DFT results

compound & symmetry & case & theory & softest optical mode frequency at q = 0 (negative if unstable) [cm^-1] \\
\hline
ZnPbSeTe & P3m1 & - & MACE-MPA-0 (machine-learned potential) & 19.89 \\
L12 MgAg3 & - & biaxially strained by +1.5% in the (001) plane & MACE-MPA-0 (machine-learned potential) & 85.91 \\
AlMo & Cmmm & - & GGA-PBEsol & 86.84 \\
MgZn4Se5 & R3m & - & SevenNet-l3i5 (machine-learned potential) & 29.95 \\
Sc3PO7 & R3m & - & MACE-MPA-0 (machine-learned potential) & 47.23 \\
1T-HfS2 & P-3m1 & biaxially strained by -0.5% in the (0001) plane & LDA & 154.2 \\
InGa2N3 & C222 & - & GGA-PBEsol & 121.4 \\
Hf3TiS8 & - & isolated sheet, biaxially strained in plane by +1% & GGA-PBEsol & -58.13 \\
h-ScN & - & - & r²SCAN & 260.9 \\
AlPO4 & I-4 & -2.25% biaxial strain in the (001) plane, other dimensions held & r²SCAN & 142.5 \\
CdMnO3 & I4/mcm & - & PET-OMat-S (machine-learned potential) & -179.3 \\
NaInF4 & R-3m & - & GGA-PBE & 119.7 \\